First-principles data

cubic gallium monophosphide [F-43m], Shockley partial with its Burgers vector at 90° to the dislocation line, Burgers vector 1/6⟨112⟩, line along ⟨110⟩, glide plane (111), core structure: glide set, with the double-period reconstruction, dipole array with cores 19 Å apart
functional: DFT (r2SCAN)
remark: not checked against measurements
E<sub>core</sub> (r<sub>c</sub> = b, mean of Ga and P cores): 0.222 eV/Å
total energy per unit length of dislocation line, E<sub>core</sub> + E<sub>el</sub> + E<sub>SF</sub>, Ga/P core average: 0.631 eV/Å
Kb²/4π: 0.186 eV/Å
excess volume per unit length, mean of the Ga and P cores: 0.5 Å³/Å

BAs [F-43m], Frank partial of interstitial type, Burgers vector 1/3⟨111⟩, line along ⟨110⟩, fault plane (111), lowest core structure found, dipole array with cores 17 Å apart
functional: DFT (r2SCAN)
remark: not checked against measurements; the cell has little or no gap, so it may not be converged
E<sub>core</sub> (r<sub>c</sub> = b, mean of As and B cores): 1.484 eV/Å
total energy per unit length of dislocation line, E<sub>core</sub> + E<sub>el</sub> + E<sub>SF</sub>, As/B core average: 1.911 eV/Å

InN [P63mc], basal 30° Shockley partial, Burgers vector 1/3⟨1-100⟩, line along ⟨11-20⟩, glide plane (0001), core structure: glide set, unreconstructed, dipole array with cores 17 Å apart
functional: DFT (r2SCAN)
remark: not checked against measurements; the cell has little or no gap, so it may not be converged
E<sub>core</sub> (r<sub>c</sub> = b, mean of In and N cores): 0.282 eV/Å
total energy per unit length of dislocation line, E<sub>core</sub> + E<sub>el</sub> + E<sub>SF</sub>, In/N core average: 0.546 eV/Å

hexagonal gallium mononitride [P6<sub>3</sub>mc], perfect 1/3⟨11-20⟩ basal screw dislocation, Burgers vector 1/3⟨11-20⟩, line along ⟨11-20⟩, core structure: glide set, reconstructed with a double period, dipole array with cores 16 Å apart
functional: DFT (r2SCAN)
remark: not checked against measurements
E<sub>core</sub> (r<sub>c</sub> = b): 1.026 eV/Å
dislocation energy per unit length, including core and elastic contributions: 1.584 eV/Å
Kb²/4π: 0.536 eV/Å
excess volume per unit length, ΔV/L: 1.5 Å³/Å

cubic indium monoarsenide [F-43m], full screw dislocation, 1/2⟨110⟩ dislocation, line along ⟨110⟩, most stable core structure found, dipole array with a core–core distance of 21 Å
functional: DFT (r2SCAN)
remark: not checked against measurements; a filled level lies in the conduction band, which a lone core would probably empty; a split core, whose energy depends on the cell; the lowest core is split in two, so its energy depends on the cell
E<sub>core</sub> (r<sub>c</sub> = b): 0.315 eV/Å
dislocation energy per unit length, including core and elastic contributions: 0.589 eV/Å

cubic zinc monoselenide [F-43m], full screw dislocation, Burgers vector 1/2⟨110⟩, line along ⟨110⟩, core structure: shuffle set, in the middle of a six-membered ring, dipole array with cores 20 Å apart
functional: DFT (r2SCAN)
remark: not checked against measurements
E<sub>core</sub> (r<sub>c</sub> = b): 0.308 eV/Å
dislocation energy per unit length, including core and elastic contributions: 0.556 eV/Å
Kb²/4π: 0.221 eV/Å
excess volume per unit length, ΔV/L: 0.5 Å³/Å